DFT results

We ran r²SCAN+rVV10 on r²SCAN geometries on an isolated Y atom dissolved in a-SiOₓ of composition x = 1.5 (Fermi energy at midgap) (remark: not checked against measurements; the glass is a bond-switching model) and found that its most stable charge state is 1 e.

When Y on Ta's site in Ta4N3 (I4/mmm) (vacancy-ordered rock-salt structure, the lowest of the inequivalent sites) is calculated with optB86b-vdW on r²SCAN geometries (remark: not checked against measurements), the solution energy (against bulk Y and bulk Ta) is -0.78 eV.

We ran HSE on polar orthorhombic ZrO2 whose cation sites are 3.12% Y and 3.12% Gd, with 1.56% of the O sites vacant to compensate (stress-free, Zr30YGdO63 SQS supercell, one configuration) (remark: not checked against measurements) and found that its mean optical permittivity is 4.61.

We ran r²SCAN on N on O's site next to N on O's site in Cu2O (Pn-3m) (in its lowest form at each charge) (remark: the supercell may bias an open shell's anisotropy; not checked against measurements) and found that its slope of the formation energy with tensile biaxial strain in the (001) plane (charge -1, Fermi level at the valence band top, minimum over orientations) is -16 meV/%, its slope of the formation energy with tensile biaxial strain in the (001) plane (charge -1, Fermi level at the valence band top, maximum over orientations) is 17 meV/%, its slope of the formation energy with tensile strain under uniaxial stress along [110] (charge -1, Fermi level at the valence band top, minimum over orientations) is -3 meV/% and its slope of the formation energy with tensile strain under uniaxial stress along [110] (charge -1, Fermi level at the valence band top, maximum over orientations) is 3 meV/%.